Mo3As (Pm-3n) by DFT-r2SCAN -> volume 15.0 Å³ per atom